DFT results

[PBEsol] CsYHgSe3 in Cmcm, (110) surface, 12.2 Å film: E_vac − E_CBM = 3.27 eV
[LDA] WMo2 in I4/mmm, (110) surface, 11.1 Å film: DOS within ~0.2 eV of EF = 0.778 states/eV per atom
[PBE+D3(BJ)] lead(IV) fluoride in I4/mmm, #139, sheet, number of layers: 3: E_vac − E_CBM = 8.41 eV
[PW91] TiIrO4 in P21/c, #14, (010)-oriented surface, 4.6 Å thick film (remark: doubtful: it includes the strain energy of another functional's geometry): surface energy = 1.37 J m⁻²
[PBEsol] LaBO3 in Pnma, (010) surface, 10.2 Å film: surface energy = 1.31 J m⁻²
[r2SCAN] MgPb2S2Se in C2/m: calculated max. energy gap near EF = 0.767 eV, calculated energy separation between the highest filled and lowest empty states = 0.767 eV
[PBE] In5AlN6 in R3, #146, neutral indium-site vacancy (V_{In}) (site 1 of 3), 24-atom supercell: calculated energy separation between the highest filled and lowest empty states = 0.066 eV
[PBE] C15 CaAl2, lanthanum-on-calcium substitution (La_{Ca}), doped with 12.5% lanthanum: a-axis length = 8.028 Å, ⟨d⟩ from the doped site to its 16 NNs = 3.370 Å, change in average atomic volume = 0.633 %
[PBE] magnesium ditantalate in Amm2, #38 (remark: doubtful): hole effective mass mh* harmonically averaged over directions = 3.393 m_e
[LDA] NiAs-type palladium monoantimonide, (11-20)-oriented surface, 8.1 Å thick film: surface energy = 1.03 J m⁻²
[LDA] Hf2S2SeTe in P3m1, #156, neutral tellurium self-interstitial (Te_{i}), 24-atom cell, chemical potentials of the pure elements (remark: doubtful: it includes the strain energy of another functional's geometry): formation enthalpy = 2.04 eV
[PBE+D3(BJ)] SiS2-type beryllium dibromide, neutral beryllium self-interstitial (Be_{i}), 30-atom supercell: calculated max. energy gap near EF = 3.684 eV, calculated energy separation between the highest filled and lowest empty states = 3.684 eV
[PBEsol] Ni3Sn2Sb2 in C2/m: a-axis length = 12.10 Å, b = 4.022 Å, lattice parameter c = 5.301 Å, ρ = 8.772 g/cc, mean distance to the closest neighbouring atom = 2.575 Å, β (conventional cell) = 105.4 degrees
[r2SCAN] yttrium platinum antimonide in F-43m, #216, (110)-oriented surface, 9.2 Å thick film: WF = 3.57 eV
[B3LYP] Sc3C2F in P-3m1, #164: calculated max. energy gap near EF = 1.746 eV, calculated energy separation between the highest filled and lowest empty states = 1.746 eV
[PBEsol] niobium monophosphide in I41md, #109, (110)-oriented surface, 10.6 Å thick film: surface energy = 2.52 J m⁻²
[r2SCAN+D3(BJ)] HfSnS4 in P2/m, #10: volume = 22.9 Å³ per atom
[PBEsol] CrRu2Si in Fm-3m (remark: not the ground state): net spin moment = 0.50 μB/atom
[MACE-MPA-0 (machine-learned potential)] IrGe in Pnma, (001) surface, 12.5 Å film: surface energy = 1.33 J m⁻²
[PBE] HfNbZr2Ti2N6 in Pm, Sn substituting for Zr (site 1 of 2), 1 in 4: DOS within ~0.4 eV of EF = 0.402 states/eV per atom
[r2SCAN] ScZnAlO4 in R3m, #160, at a (0001) biaxial strain of -3%, indices referred to the ordered structure's axes: calculated max. energy gap near EF = 3.804 eV, calculated energy separation between the highest filled and lowest empty states = 3.804 eV
[PBEsol] ordered Hf0.5Zr0.5C in R-3m, #166, (10-10)-oriented surface, 3.8 Å thick film: E_vac − E_CBM = 3.26 eV
[PBEsol] Cd2MgZnTe4 in P-42m, #111: hole effective mass mh* harmonically averaged over directions = 0.217 m_e, mixing energy relative to CdZnTe2 and CdMgTe2 in the P-4m2 structure = 3.298 meV/atom
[PBE] La5Sb3 in P63/mcm, #193, germanium-on-antimony substitution (Ge_{Sb}), on 1 of 12 sublattice sites: substitutional energy = 0.91 eV